First-principles data

With GGA-PBEsol, we obtain for L12 Ag3Mg (Pm-3m, no. 221) (-2.4% (001) biaxial strain, out-of-plane dimension fixed) a phonon-limited basal-plane resistivity at 300 K of 2.731 uOhm cm, a phonon resistivity ρph parallel to c at T = 300 K of 2.648 uOhm cm, a λ of 0.160 and an electron mean free path at 300 K of 31.96 nm.
In experiments on WC (P-6m2), the resistivity is 19 μΩ cm and the resistivity is 19.2 μΩ cm (printed as conductivity). Calculations on alpha-tungsten carbide with GGA-PBEsol yield a lowest optical phonon frequency at Γ (imaginary shown as negative) of 591.5 cm-1, a phonon-limited basal-plane resistivity at 300 K of 11.08 uOhm cm, a phonon resistivity ρph parallel to c at T = 300 K of 11.22 uOhm cm, a λ of 0.155 and an electron mean free path at 300 K of 25.13 nm.